Computed values

V_N–H pair near the Si3N4/GaN heterointerface on the polar faces, 6.0 Å into the GaN from interface 2, the N face, (000-1), of GaN against Si3N4 by HISS (remark: one site in one model; the passivant doesn't stay bonded at the defect; the same calculation in HSE06 missed its lab check) => (+2/0) charge transition level above the VBM of GaN 2.65 eV
Pca2_1 HfO2 (101) slab in vacuum (8 cation layers), polar axis c, with 5 H2O taken up on each face per 36 Å² cell by PBEsol on r2SCAN+rVV10 geometries (remark: not checked against measurements; some molecules are loosely bound and turn easily; sensitive to the arrangement of H) => vacuum level offset ΔE_vac (positive polar face minus negative polar face) -3.86 eV
cubic elemental iron in Im-3m, cubic, in shear on (110) along [001], other stresses relaxed by RPBE (remark: functionals differ widely for this metal) => true shear stress at a shear strain of 21% 14.6 GPa
cubic In3AlAs4 in P-43m, cubic, interstitial Pd atom, an ordered alloy by DD-RSH-CAM (remark: a lower state may be missing; this method missed its lab check) => q_max (stable charge states) 1 e, minimum stable charge q_min 0.00 e